inverse Heusler Mn$_2$RuSn (space group F$\bar{4}$3m, no. 216), under biaxial strain of -1.5% in the (111) plane
functional: LDA
magnetic moment: 1.59 μB per atom

NiCo$_2$Ge$_2$ (nickel cobalt germanide) (space group P3m1, no. 156)
functional: HSE03
elastic constant C$_{33}$: 382.3 GPa
elastic constant C$_{44}$: 58.34 GPa
polycrystalline Poisson's ratio ν (Hill average): 0.322
v$_L$ (polycrystal): 5.819 km/s
transverse acoustic velocity v$_T$ in polycrystalline form: 2.980 km/s
elastic-constant Debye temperature T$_D$: 428.6 K